According to r²SCAN, Y3Fe2Co6Ni (R-3m) has a near-Fermi-level density of states (DOS, window half-width ≈ 0.4 eV) of 0.820 states/eV per atom, a spin polarization P close to the Fermi level of -51.98 % and a max. atomic spin moment ms of 2.779 μB.
At the GGA-PBEsol level, LuScTe2 (P-3m1) shows a near-Fermi-level density of states (DOS, window half-width ≈ 0.4 eV) of 0.521 states/eV per atom.
At the LDA level, V2W4C3N3 (P3m1) shows a near-Fermi-level density of states (DOS, window half-width ≈ 0.4 eV) of 0.309 states/eV per atom.
According to vdW-DF3-opt2, Sc6As4TeS (C2/m) (+2% uniaxial strain along [001]) has a near-Fermi-level density of states (DOS, window half-width ≈ 0.4 eV) of 0.372 states/eV per atom.
According to HISS, TaSe5 (Cmcm) has a near-Fermi-level density of states (DOS, window half-width ≈ 0.4 eV) of 0.256 states/eV per atom.
According to r²SCAN, LaNbVSi2C (P4/mmm) has a near-Fermi-level density of states (DOS, window half-width ≈ 0.4 eV) of 0.536 states/eV per atom.
At the r²SCAN level, OsBi6O12 (R-3) shows a near-Fermi-level density of states (DOS, window half-width ≈ 0.4 eV) of 0.321 states/eV per atom.
At the vdW-DF-C09 level, Mg2Si (Pnma) (+1.6% uniaxial strain along [001]) shows a near-Fermi-level density of states (DOS, window half-width ≈ 0.4 eV) of 0.232 states/eV per atom.
According to LDA (VWN), Hf4NbFe5 (P4/mmm) (spins ferromagnetic) has a near-Fermi-level density of states (DOS, window half-width ≈ 0.4 eV) of 0.755 states/eV per atom, a spin polarization P close to the Fermi level of 16.48 % and a max. atomic spin moment ms of 0.504 μB.
At the GGA-PBEsol level, NbPt4S6Se4 (P3m1) (+2.4% uniaxial strain along [11-20]) shows a near-Fermi-level density of states (DOS, window half-width ≈ 0.4 eV) of 0.244 states/eV per atom.
At the optB86b-vdW level, Mo4Ru2NiAl9 (P4mm) (on the lattice of Ti4Ru2NiAl9) shows a near-Fermi-level density of states (DOS, window half-width ≈ 0.4 eV) of 0.906 states/eV per atom.
According to OFR2, NiAg8In5 (Amm2) (at 20 GPa) has a near-Fermi-level density of states (DOS, window half-width ≈ 0.4 eV) of 0.301 states/eV per atom.